Calculated properties

wurtzite GaN, Ge_Ga-P_N, charge state +1
functional: DFT-r2SCAN
remark: such values missed their lab check, which had only other elements
initial-state Ga 2p core-level binding-energy shift relative to the perfect crystal, averaged over 3 atoms 2.8 Å from the defect center: 0.53 eV
initial-state Ga 2p core-level binding energy shift relative to the pristine crystal for an atom 3.0 Å from the defect center: 0.61 eV
initial-state Ga 2p core-level binding-energy shift relative to the perfect crystal, averaged over 4 atoms 3.3 Å from the defect center: 0.52 eV
initial-state Ga 2p core-level binding-energy shift relative to the perfect crystal, averaged over 2 atoms 3.8 Å from the defect center: 0.46 eV
initial-state Ga 2p core-level binding-energy shift relative to the perfect crystal, averaged over 2 atoms 4.0 Å from the defect center: 0.43 eV